First-principles data

[DFT-HSE06] wurtzite GaN [P63mc], C on N's site next to F on N's site: association energy (> 0 is attractive) for (C_{N}-F_{N})[2+] formed from C_{N}[0] + F_{N}[2+] = 0.29 eV, association energy (> 0 is attractive) for (C_{N}-F_{N})[+] formed from C_{N}[-] + F_{N}[2+] = 1.03 eV, association energy (> 0 is attractive) for (C_{N}-F_{N})[-] formed from C_{N}[-] + F_{N}[0] = 0.33 eV
[DFT-HSE06] corundum (Al2O3), Ga_{Al}–O_{i} complex (remark: some electrons of Ga_Al–O_i(-4) may be the host's own; Ga_Al–O_i(-4) may not be converged; shallow levels aren't counted): lowest charge at which the defect is stable = -4 e
[PBE0] monoclinic ZnGaInO4 [P2/m], N_{O}–V_{Zn} complex, chemically ordered alloy (remark: the host may rearrange around N_O–v_Zn(+1); N_O–v_Zn can rearrange into a lower defect): trap level Et − Ev (2-/+) = 2.62 eV
[r2SCAN with HSE06 band edges] wadsleyite (Mg2SiO4) [Imma], Mg vacancy, site 4a at 0 0 0 (remark: further charges may be stable): photoluminescence linewidth at 300 K for recombination of a conduction-band electron with the defect in charge state -1 = 0.81 eV
[r2SCAN+rVV10 with HSE06 band edges] monoclinic Sr3Si2As4 [C2/c], point defect Te_{As}, 8f position, fractional coordinates 0.24, 0.43, 0.25, synthesis conditions most favouring the defect: energy of defect formation with the Fermi level at the gap centre = 0.80 eV
[r2SCAN with HSE06 band edges] 24R-SiC [R3m], interstitial Si (remark: further charges may be stable): trap level Et − Ev (2+/4+) = 1.12 eV, trap depth Ec − Et (2+/4+) = 1.49 eV, trap level Et − Ev (+/2+) = 2.44 eV, trap depth Ec − Et (+/2+) = 0.17 eV
[DFT-r2SCAN] orthorhombic Ir5Ca2B4 [Fmmm], (001) surface plane, top layer a half layer of Ir, then Ca: vacuum work function = 3.81 eV
[DFT-r2SCAN] (Ti0.25Zr0.75)2InN [P63/mmc], disordered solid solution: V/N = 16.7 Å^3/atom
[r2SCAN+rVV10] triclinic VTe4I [P-1]: exfoliation energy per unit area = 18.2 meV/Å², E_exf per atom = 84 meV/atom, ionisation energy I of the free-standing layer = 5.10 eV
[DFT-r2SCAN] tetragonal WMgSr2O6 [I4/m], (101) surface plane, top layer a half layer of Mg, then O: change in distance of the outermost Mg atoms from the slab midplane on relaxation = -0.46 angstrom
[DFT-r2SCAN] orthorhombic RhZrSi [Pnma], (100) surface plane, top layer Zr, then Rh: change in distance of the outermost Zr atoms from the slab midplane on relaxation = -0.21 angstrom
[DFT-r2SCAN] monoclinic AgMg11La [C2/m], (010) surface plane, top layer a half layer of Mg, then 2 Mg and 2 Mg: surface energy = 0.86 J m⁻²
[DFT-r2SCAN] Hf2ON2 [I4/mmm]: minimum Hf–O interatomic distance = 1.94 angstrom, minimum Hf–N interatomic distance = 2.14 angstrom
[DFT-r2SCAN] double perovskite IrLuSr2O6, (10-1) surface plane, top layer O, then O and O: surface energy = 1.48 J m⁻²
[DFT-r2SCAN] monoclinic V5Se4 [C2/m], dilute-limit Te incorporation (remark: it replaces Se): enthalpy of solution at saturation = 0.05 eV, volume change ΔV = 6.0 Å³ per solute atom
[DFT-r2SCAN] V0.75Nb0.25B2 [P6/mmm], disordered solid solution: V/N = 8.2 Å^3/atom